First-principles data

Ti3Ir2Ga3 in P-62m by DFT-r2SCAN -> density 9.733 g/cm3, ⟨dNN⟩ 2.656 Å, cell length a 7.003 Å, c-axis lattice parameter 2.961 Å, ⟨d⟩ from the Ir site to its 9 NNs 2.650 Å
monoclinic Na₅InO₄ in P2/m, No. 10 by DFT-r2SCAN -> density 3.785 g/cm3, ⟨dNN⟩ 2.215 Å, cell length a 5.870 Å, unit-cell edge length b 3.587 Å, c-axis lattice parameter 6.125 Å, β (conventional cell) 92.06 °
tetragonal InAl₂As₃ in I4̄m2, No. 119 by DFT-r2SCAN -> density 4.430 g/cm3, ⟨dNN⟩ 2.493 Å, cell length a 4.109 Å, c-axis lattice parameter 17.47 Å, ⟨d⟩ from the As site to its 4 NNs 2.520 Å
cubic ordered RbMg₀.₅Cd₀.₅F₃ in Fm3̄m, No. 225, +1.5% biaxial strain parallel to (001) by DFT-r2SCAN -> density 4.550 g/cm3, ⟨dNN⟩ 2.226 Å, smallest first-neighbour distance of fluorine 1.982 Å, maximum first-shell bond length around fluorine 2.260 Å, out-of-plane strain ε⊥ for the (001) orientation -0.904 %
monoclinic Ta₂Ti₄CN₂ in C2, No. 5 by DFT-r2SCAN -> density 8.577 g/cm3, ⟨dNN⟩ 2.106 Å, cell length a 5.233 Å, unit-cell edge length b 9.130 Å, c-axis lattice parameter 4.809 Å, β (conventional cell) 90.80 °
Cd3HgTe4 in R3m by DFT-HSE06 -> density 6.157 g/cm3, ⟨dNN⟩ 2.841 Å, cell length a 4.642 Å, c-axis lattice parameter 45.45 Å, ⟨d⟩ from the Te site to its 4 NNs 2.842 Å
monoclinic Ti₂Ag₃ in C2/m, No. 12 by DFT-r2SCAN -> density 8.104 g/cm3, ⟨dNN⟩ 2.868 Å, cell length a 9.127 Å, β (conventional cell) 133.9 °, ⟨d⟩ from the Ag site to its 12 NNs 2.897 Å
Co4Ti3Ni in Im-3m by DFT-r2SCAN -> density 7.348 g/cm3, ⟨dNN⟩ 2.524 Å, cell length a 5.828 Å, ⟨d⟩ from the Ni site to its 8 NNs 2.524 Å
tetragonal RbLi₂H₃ in I4/mmm, No. 139 by DFT-r2SCAN -> density 2.138 g/cm3, ⟨dNN⟩ 2.120 Å, mean interatomic distance between lithium and its 5 nearest neighbouring atoms 2.044 Å
cubic ZrPdNiGe in F4̄3m, No. 216 by DFT-r2SCAN -> density 8.916 g/cm3, ⟨dNN⟩ 2.710 Å, cell length a 6.258 Å, ⟨d⟩ from the Ge site to its 8 NNs 2.710 Å
monoclinic ZrTa₂VSi₂ in Cm, No. 8 by DFT-r2SCAN -> density 9.646 g/cm3, ⟨dNN⟩ 2.594 Å, cell length a 8.625 Å, unit-cell edge length b 5.051 Å, c-axis lattice parameter 6.161 Å, β (conventional cell) 134.1 °
cubic LaZn in Pm3̄m, No. 221 by DFT-PBEsol -> density 6.755 g/cm3, ⟨dNN⟩ 3.195 Å, cell length a 3.689 Å, ⟨d⟩ from the La site to its 8 NNs 3.195 Å [measured: a = 3.76 Å (B2)]
TaTi2W3 in P4/mmm by DFT-r2SCAN -> density 14.14 g/cm3, ⟨dNN⟩ 2.757 Å, cell length a 3.197 Å, c-axis lattice parameter 9.517 Å, ⟨d⟩ from the Ti site to its 8 NNs 2.754 Å
tetragonal ordered Cd₀.₅Zn₀.₅Te in I4̄2d, No. 122 by DFT-r2SCAN -> density 5.670 g/cm3, ⟨dNN⟩ 2.699 Å, cell length a 6.352 Å, c-axis lattice parameter 12.57 Å, smallest separation between any cadmium atom and another atom 2.834 Å
tetragonal ordered Sc₀.₁₂₅Ga₀.₇₅Al₀.₁₂₅N in P4̄2m, No. 111 by DFT-r2SCAN -> density 5.385 g/cm3, ⟨dNN⟩ 1.942 Å, cell length a 4.526 Å, c-axis lattice parameter 9.066 Å, ⟨d⟩ from the Sc site to its 4 NNs 2.063 Å
tetragonal ordered In₀.₅Al₀.₅BN₂ in I4̄, No. 82 by DFT-HSE06 -> density 5.227 g/cm3, ⟨dNN⟩ 1.705 Å, cell length a 4.278 Å, c-axis lattice parameter 7.620 Å, ⟨d⟩ from the B site to its 4 NNs 1.614 Å
hexagonal Ti₃CuN in P6₃/mmc, No. 194 by DFT-r2SCAN -> density 5.518 g/cm3, ⟨dNN⟩ 2.199 Å, cell length a 5.617 Å, c-axis lattice parameter 4.872 Å, ⟨d⟩ from the Cu site to its 12 NNs 2.861 Å
trigonal HfVSe₂Te₂ in P3̄m1, No. 164 by r2SCAN+D3(BJ) -> density 7.128 g/cm3, ⟨dNN⟩ 2.702 Å, cell length a 3.729 Å, c-axis lattice parameter 12.43 Å, ⟨d⟩ from the V site to its 6 NNs 2.563 Å
monoclinic YAgTe₂ in P2/m, No. 10 by DFT-r2SCAN -> density 5.931 g/cm3, ⟨dNN⟩ 2.879 Å, cell length a 7.354 Å, unit-cell edge length b 4.463 Å, c-axis lattice parameter 7.711 Å, β (conventional cell) 90.88 ° [measured: YAgTe2 (trigonal, CuScS2 type, P3m1): density = 6.6 g/cm³ (X-ray)]
monoclinic BaSb₂Bi in C2/m, No. 12 by DFT-r2SCAN -> density 6.530 g/cm3, ⟨dNN⟩ 3.038 Å, cell length a 13.05 Å, unit-cell edge length b 8.925 Å, c-axis lattice parameter 5.558 Å, β (conventional cell) 112.0 °
monoclinic Co₂NiSn₃ in C2/m, No. 12 by DFT-PBEsol -> density 9.308 g/cm3, ⟨dNN⟩ 2.536 Å, cell length a 8.915 Å, unit-cell edge length b 3.984 Å, c-axis lattice parameter 5.362 Å, β (conventional cell) 93.56 °
tetragonal HgCN₂ in I4̄2d, No. 122 by DFT-PBEsol -> density 6.230 g/cm3, ⟨dNN⟩ 1.431 Å, cell length a 9.351 Å, c-axis lattice parameter 5.867 Å
monoclinic Cd₆SSe₅ in C2/m, No. 12 by DFT-PBEsol -> density 6.979 g/cm3, ⟨dNN⟩ 2.758 Å, cell length a 6.852 Å, unit-cell edge length b 11.86 Å, c-axis lattice parameter 6.844 Å, β (conventional cell) 109.6 °
orthorhombic CaPdAg in Imma, No. 74 by DFT-r2SCAN -> density 6.991 g/cm3, ⟨dNN⟩ 2.913 Å, cell length a 5.471 Å, unit-cell edge length b 5.657 Å, c-axis lattice parameter 7.808 Å, ⟨d⟩ from the Ag site to its 6 NNs 2.760 Å